Simulation summary

## half-Heusler LuNiSb in F-43m
AM05+U results
shear modulus (Hill average): 65.20 GPa
Young's modulus (Hill average): 162.5 GPa
elastic constant C11: 213.9 GPa
elastic constant C12: 52.93 GPa
elastic constant C44: 56.60 GPa
Poisson's ratio (Hill average): 0.246

## Ca2TiSe4 in Cmmm, no. 65
DFT-PBEsol results
shear modulus (Hill average): 25.57 GPa
Young's modulus (Hill average): 63.49 GPa
median energy of the optical transitions: 2.818 eV
Poisson's ratio (Hill average): 0.242
longitudinal speed of sound in a polycrystal: 4.342 km/s

## LaPtAl in C2/m, on the lattice of LaNiAl
MACE-MPA-0 (machine-learned potential) results
shear modulus (Hill average): 23.42 GPa
Young's modulus (Hill average): 65.54 GPa
Poisson's ratio (Hill average): 0.399
longitudinal speed of sound in a polycrystal: 3.843 km/s
transverse speed of sound in a polycrystal: 1.573 km/s
elastic Debye temperature: 191.8 K

## Co5Al in P4/mmm
PET-OMat-S (machine-learned potential) results
remark: doubtful: the cell is unstable against strain in DFT
shear modulus (Hill average): 54.26 GPa
Young's modulus (Hill average): 147.6 GPa
elastic constant C11: 184.7 GPa
elastic constant C12: 176.2 GPa
elastic constant C13: 157.4 GPa
elastic constant C33: 227.2 GPa

## CoPt3Fe12 in P4/mmm, no. 123
PET-OMat-S (machine-learned potential) results
shear modulus (Hill average): 55.99 GPa
Young's modulus (Hill average): 151.0 GPa
elastic constant C11: 265.0 GPa
elastic constant C12: 71.55 GPa
elastic constant C13: 158.6 GPa
elastic constant C33: 187.2 GPa

## CsVCl6 in F-43m, no. 216
PET-OMat-S (machine-learned potential) results
shear modulus (Hill average): 1.28 GPa
Young's modulus (Hill average): 3.51 GPa
elastic constant C11: 5.69 GPa
elastic constant C12: 4.11 GPa
elastic constant C44: 1.76 GPa
Poisson's ratio (Hill average): 0.374

## Zr8Co4SnSb3 in Cm, no. 8
PET-OMat-S (machine-learned potential) results
shear modulus (Hill average): 54.47 GPa
Young's modulus (Hill average): 140.7 GPa
Poisson's ratio (Hill average): 0.291
longitudinal speed of sound in a polycrystal: 4.950 km/s
transverse speed of sound in a polycrystal: 2.687 km/s
elastic Debye temperature: 329.2 K

## HfTa2AlC3 in R3m, no. 160
PET-OMat-S (machine-learned potential) results
shear modulus (Hill average): 88.99 GPa
Young's modulus (Hill average): 232.2 GPa
elastic constant C11: 423.8 GPa
elastic constant C12: 129.0 GPa
elastic constant C13: 106.1 GPa
elastic constant C33: 288.1 GPa

## Hg2Mg3S4Se in R3m, no. 160
SevenNet-0 (machine-learned potential) results
shear modulus (Hill average): 14.30 GPa
Young's modulus (Hill average): 39.05 GPa
elastic constant C11: 72.45 GPa
elastic constant C12: 38.84 GPa
elastic constant C13: 32.37 GPa
elastic constant C33: 83.68 GPa

## Mg4CrSTe4 in I-4
PET-OMat-S (machine-learned potential) results
remark: doubtful: it relaxed to a cell whose proportions differ from the given one's by over 8%
shear modulus (Hill average): 8.05 GPa
Young's modulus (Hill average): 22.55 GPa
elastic constant C11: 45.00 GPa
elastic constant C12: 33.69 GPa
elastic constant C13: 35.70 GPa
elastic constant C33: 43.01 GPa

## Cs4K2SbP in P-6m2
PET-MAD-S 1.6 (machine-learned potential) results
shear modulus (Hill average): 6.16 GPa
Young's modulus (Hill average): 15.75 GPa
elastic constant C11: 20.60 GPa
elastic constant C12: 9.78 GPa
elastic constant C13: 6.48 GPa
elastic constant C33: 19.96 GPa

## CdCu2I4 in I-42m, no. 121
MACE-MPA-0+D3(BJ) (machine-learned potential) results
shear modulus (Hill average): 9.06 GPa
Young's modulus (Hill average): 23.95 GPa
elastic constant C11: 29.99 GPa
elastic constant C12: 21.59 GPa
elastic constant C13: 18.16 GPa
elastic constant C33: 26.27 GPa